Simulation summary

r2SCAN+D3(BJ) predicts that an aluminum substitutional on gallium in silver cadmium gallium selenide (AgCd2GaSe4) [I-42m] (1 out of 5) has a substitution energy E_sub of -0.8 eV.
DFT (PBEsol) predicts that a nickel substitutional on rhodium in Ir-Rh-Co compound IrRh2Co4 [C2/m] (1 out of 10) has a substitution energy E_sub of 0.0 eV.
hybrid DFT (HSE06) predicts that a zirconium substitutional on tungsten in monoclinic ZnWO4 (1 out of 8) (remark: doubtful: it includes the strain energy of another functional's geometry) has a substitution energy E_sub of 2.2 eV.
DFT (PBEsol) gives Pb substituting for In (next to 2 Sb and 4 Se) in In2SbSe [P4/mmm] (1 in 16) (remark: doubtful) a substitution energy E_sub of 0.0 eV.